Compound	System	Functional	Remark	Zr 3d5/2 XPS binding energy referred to the vacuum level of the surface before adsorption and calibrated to a single measured peak [eV]
hydroxylated monoclinic ZrO2(-111), with 4.5 bridging OH per nm²	surface Zr atom (bonded to 6 O; 1.4 Å below the adsorbate-free surface's top heavy atom) beside intact adsorbed SiMe3(NMe2), coverage 0.75 per nm²	PBEsol ΔSCF on r2SCAN+rVV10 geometries	its lab check passed, but had no case like this; its calibration, in a metal, may not carry over; a bond of the surface opens; less sure for a transition metal in a compound	186.05